compound & symmetry & case & method & distance between phosphorus and its closest atom in the bulk, charge +1 [Å] & q_Löwdin(P), bulk, defect charge +1 [e] \\
\hline
SiC & F-43m & P_Si at the C core of the 90° Shockley partial dislocation, Burgers vector 1/6⟨112⟩, line along ⟨110⟩, glide plane (111), core structure: glide set, with the double-period reconstruction, one defect per 12.3 Å of line & r²SCAN & 1.82 & 1.29 \\